DFT results

At the PBEsol level, one Mn adatom on strained Cu(111) (ε_xx = ε_yy = +1.5%) (remark: not checked against measurements) shows a minimum activation energy for surface diffusion by hopping of 0.032 eV. According to RPBE, a single W adatom on Mo(110) with Ta in a quarter of its top layer (remark: not checked against measurements; the added element's arrangement is assumed) has a minimum activation energy for surface diffusion by hopping of 1.265 eV. At the r²SCAN+rVV10 level, one Re atom adsorbed on the Ta-terminated side of a clean θ-TaN(0001) slab (remark: this method missed its lab check on barriers; the slab's magnetism may be an artefact) shows a minimum activation energy for surface diffusion by hopping of 0.333 eV. At the r²SCAN+rVV10 level, a single Ag adatom on Zn(0001) (remark: this method missed its lab check on barriers) shows a minimum activation energy for surface diffusion by hopping of 0.048 eV. According to r²SCAN+rVV10, a single Na adatom supported on a MoSe2 monolayer sheet (remark: this method missed its lab check on barriers; may depend on the cell and k-mesh) has a minimum activation energy for surface diffusion by hopping of 0.108 eV. At the PBEsol level, an individual Zr atom on the (0001) surface of Ru (remark: the same calculation in r2SCAN+rVV10 missed its lab check on barriers) shows a minimum activation energy for surface diffusion by hopping of 0.386 eV. At the RPBE level, a single N adatom on W(211) (remark: the same calculation in r2SCAN+rVV10 missed its lab check on barriers) shows a minimum activation energy for surface diffusion by hopping of 0.850 eV and an E_d (hopping, second easiest direction) of 1.094 eV. At the HSE06//r²SCAN+rVV10 level, a single Zn adatom on monolayer WSe2 (remark: the same calculation in r2SCAN+rVV10 missed its lab check on barriers) shows a minimum activation energy for surface diffusion by hopping of 0.013 eV. At the PBEsol level, a single Cu adatom on monolayer h-BN under 3% of biaxial tension (remark: the same calculation in r2SCAN+rVV10 missed its lab check on barriers) shows a minimum activation energy for surface diffusion by hopping of 0.127 eV. According to rev-vdW-DF2, an isolated Ga atom adsorbed on the basal plane of single-layer 1T-PtS2 (remark: the same calculation in r2SCAN+rVV10 missed its lab check on barriers) has a minimum activation energy for surface diffusion by hopping of 0.127 eV. At the PBEsol level, an isolated In adatom on Cl-terminated Si(100)-(2×1) (one Cl per dimer atom) (remark: the same calculation in r2SCAN+rVV10 missed its lab check on barriers) shows a minimum activation energy for surface diffusion by hopping of 0.444 eV and an E_d (hopping, second easiest direction) of 0.444 eV. According to rev-vdW-DF2, a single O adatom on bare RuAl(110) (remark: the same calculation in r2SCAN+rVV10 missed its lab check on barriers) has a minimum activation energy for surface diffusion by hopping of 0.680 eV. According to r²SCAN+rVV10, an isolated C atom adsorbed on the basal plane of single-layer 1T-SnS2 (remark: this method missed its lab check on barriers; the adatom is metastable, as it's lower once it enters or rearranges the surface; it may sink or react before it hops; may depend on the cell and k-mesh; assumes that the spin changes freely along the path) has a minimum activation energy for surface diffusion by hopping of 1.522 eV. At the RPBE level, a single Pt adatom on two layers of pseudomorphic Ag on Pt(111) (remark: not checked against measurements; the added element's arrangement is assumed) shows a minimum activation energy for surface diffusion by hopping of 0.098 eV. At the r²SCAN+rVV10 level, a single Si adatom on clean RuO2(110) (remark: this method missed its lab check on barriers; the slab's magnetism may be an artefact) shows a minimum activation energy for surface diffusion by hopping of 0.536 eV and an E_d (hopping, second easiest direction) of 1.492 eV. At the RPBE level, a lone Pt adatom on 1.5% biaxially compressed Ag(111) (remark: not checked against measurements) shows a minimum activation energy for surface diffusion by hopping of 0.036 eV. According to RPBE, an individual Ta atom on the (110) surface of Nb (remark: the same calculation in r2SCAN+rVV10 missed its lab check on barriers) has a minimum activation energy for surface diffusion by hopping of 0.378 eV. At the r²SCAN+rVV10 level, a lone Ag adatom on 1.5% biaxially compressed Au(111) (remark: not checked against measurements) shows a minimum activation energy for surface diffusion by hopping of 0.072 eV. At the r²SCAN+rVV10 level, an individual Fe atom on the (100) surface of Ir (remark: this method missed its lab check on barriers) shows a minimum activation energy for surface diffusion by hopping of 1.085 eV and an adatom–substrate atom exchange barrier of 1.498 eV. According to HSE06//r²SCAN+rVV10, an isolated W atom on the clean (10-10) surface of wurtzite-phase ZnO (remark: the same calculation in r2SCAN+rVV10 missed its lab check on barriers; the adatom is metastable, as it's lower once it enters or rearranges the surface; it may sink or react before it hops; the program warned about an electronic state; assumes that the spin changes freely along the path) has a minimum activation energy for surface diffusion by hopping of 0.221 eV and an E_d (hopping, second easiest direction) of 1.855 eV. At the RPBE level, a single Co adatom on Ta(110) with Ni in a quarter of its top layer (remark: not checked against measurements; a lower site may have been missed; the adatom is metastable, as it's lower once it enters or rearranges the surface; it may sink or react before it hops; the adatom is partly embedded, or the surface buckles under it; functionals disagree on its spin; the added element's arrangement is assumed) shows a minimum activation energy for surface diffusion by hopping of 0.761 eV and an adatom–substrate atom exchange barrier of 0.179 eV. At the RPBE level, one Mo adatom on strained Al(111) (ε_xx = ε_yy = +1.5%) (remark: not checked against measurements; functionals disagree on its spin) shows a minimum activation energy for surface diffusion by hopping of 0.429 eV and an adatom–substrate atom exchange barrier of 0.106 eV. According to rev-vdW-DF2, a single Ta adatom on bare CoSi2(111), ending in a Si-Co-Si trilayer (remark: the same calculation in r2SCAN+rVV10 missed its lab check on barriers) has a minimum activation energy for surface diffusion by hopping of 2.236 eV. According to RPBE, Mn/NiSi(010) (single adatom, clean surface, Pnma setting with b shortest) (remark: the same calculation in r2SCAN+rVV10 missed its lab check on barriers; the thin slab distorts; the surface is metastable, as it has a lower form) has a minimum activation energy for surface diffusion by hopping of 0.793 eV.